GGA-PBE predicts that Nb<sub>3</sub>AsP<sub>2</sub> in Imm2 (uniaxial strain ∥ [100]: -1%) has a longest distance from Nb to its first shell of neighbours of 2.628 Å and a mean transverse strain of 0.350 %.
GGA-PBE predicts that Ti<sub>2</sub>MoAlC<sub>2</sub> in P6<sub>3</sub>mc (under 7.5 GPa pressure) has a lattice constant a of 3.013 Å, a lattice constant c of 18.30 Å, a density of 5.599 g/cm³, a mean distance to the nearest neighbour of 2.199 Å, a shortest distance from Al to its first shell of neighbours of 2.763 Å and a longest distance from Al to its first shell of neighbours of 3.013 Å.
MACE-MPA-0 (machine-learned potential) predicts that IrCo<sub>2</sub>Ni in Pmmm (sheared by +1.2% between the [010] and [001] axes) (remark: not the ground state) has an energy relative to the unstrained cell of 0.849 meV/atom and a shear stress of 1.885 GPa.
GGA-PBE gives FeNi<sub>2</sub>Sn<sub>3</sub> in Cmmm a volume of 17.7 Å³ per atom.
LAK gives Al<sub>3</sub>Te<sub>2</sub>S in P-3m1 (remark: doubtful) a density of states within about 0.2 eV of the Fermi level of 0.438 states/eV per atom.
GGA-PBE gives PbMnTi2O6 in P4/mmm a largest spin moment on one atom of 4.881 μB.
MACE-MPA-0 (machine-learned potential) gives NbSi<sub>4</sub>C<sub>5</sub> in P3m1 a bulk modulus of 180 GPa.
GGA-PBE predicts that Ge<sub>3</sub>Pb<sub>2</sub>C<sub>3</sub> in P3m1 has a density of 7.889 g/cm³, a mean distance to the nearest neighbour of 2.098 Å, a lattice constant a of 3.298 Å, a lattice constant c of 14.93 Å and a mean distance from the Pb site to its first shell of neighbours of 2.380 Å.
MACE-MPA-0 (machine-learned potential) predicts that BaCa<sub>2</sub>PbS in P4/mmm has a bulk modulus of 26 GPa.
PET-OMAD-S+D3(BJ) (machine-learned potential) gives BiSb<sub>3</sub>S<sub>6</sub> in R3m (remark: without LO-TO splitting) a highest zone-center phonon frequency of 301 cm⁻¹.
LDA predicts that La2GaScO6 in P4/mmm (at 20 GPa) has a volume of 11.0 Å³ per atom.
GGA-PBEsol predicts that Y<sub>2</sub>Mg<sub>3</sub>Ag<sub>5</sub> in Amm2 has a formation energy of -0.08 eV per atom.
r²SCAN predicts that anti-CdCl2-type Cs2O in R-3m has a lowest optical phonon at the zone centre (negative if imaginary) of 52.08 cm⁻¹.
PBE+U gives AgCuCrO3 in Pnna a lattice constant a of 5.553 Å, a lattice constant b of 5.951 Å and a lattice constant c of 8.451 Å.
GGA-PBEsol gives Ti<sub>3</sub>Pb in P6<sub>3</sub>/mmc ((0001)-plane biaxial strain: +2.4%) a density of states within about 0.2 eV of the Fermi level of 1.226 states/eV per atom, an energy relative to the unstrained cell of 11.78 meV/atom and a mean in-plane stress, positive in tension of 4.397 GPa.
PET-OMat-S (machine-learned potential) gives Hf5ZrCN5 in Cm a lowest optical phonon at the zone centre (negative if imaginary) of 97.83 cm⁻¹.